Calculated properties

Task: estimate the harmonic transition-state theory on r2SCAN+rVV10//rev-vdW-DF2 result for the elementary step TiBr2* + H* → TiBr* + HBr* on N/Ti-terminated TiN(100) (remark: the same calculation in rev-vdW-DF2 missed its lab check on barriers; freeing the products takes more than this barrier; probably too high; only an estimate, as no saddle converged; a reactant or product has no intact minimum).
Answer: log10 of the forward rate constant in s⁻¹ (200 °C, per site at unit coverages) -17.1, log10 of the forward rate constant in s⁻¹ (300 °C, per site at unit coverages) -11.6 and log10 of the forward rate constant in s⁻¹ (400 °C, per site at unit coverages) -7.7

Task: estimate the harmonic transition-state theory on rev-vdW-DF2 result for the reaction HCOOH* + O* → HCOO* + OH* on Ru(0001) (remark: this method missed its lab check on barriers).
Answer: log10 of the forward rate constant in s⁻¹ (200 °C, per site at unit coverages) 9.3, log10 of the forward rate constant in s⁻¹ (300 °C, per site at unit coverages) 9.9, log10 of the forward rate constant in s⁻¹ (400 °C, per site at unit coverages) 10.4 and log10 of the backward rate constant in s⁻¹ (300 °C, per site at unit coverages) 7.2

Q: What does harmonic transition-state theory on r2SCAN+rVV10//rev-vdW-DF2 give for the surface reaction cyclo[C(CH2CH3)(SiCl)CHCHCHCH]* → cyclo[C(CH2CH3)(Si)CHCHCHCH]* + Cl* on a δ-Ni2Si(100) surface terminated by Ni (axes chosen so that b < a < c) (remark: the same calculation in rev-vdW-DF2 missed its lab check on barriers)?
A: The log10 of the forward rate constant in s⁻¹ (200 °C) is 8.6, the log10 of the forward rate constant in s⁻¹ (300 °C) is 9.4, the log10 of the forward rate constant in s⁻¹ (400 °C) is 9.9 and the log10 of the backward rate constant in s⁻¹ (300 °C, per site at unit coverages) is 3.3.

Task: estimate the harmonic transition-state theory on optB88-vdW//rev-vdW-DF2 result for the reaction IrCp(CO)2* + O* → Ir(CO)2* + cyclo[CH(O)CHCHCHCH]* on Ir(111) (remark: the same calculation in rev-vdW-DF2 missed its lab check on barriers; the saddle is only one stage's, and another may be higher; DFT didn't follow the whole path).
Answer: log10 of the forward rate constant in s⁻¹ (200 °C, per site at unit coverages) -1.0, log10 of the forward rate constant in s⁻¹ (300 °C, per site at unit coverages) 1.5, log10 of the forward rate constant in s⁻¹ (400 °C, per site at unit coverages) 3.4 and log10 of the backward rate constant in s⁻¹ (300 °C, per site at unit coverages) 2.8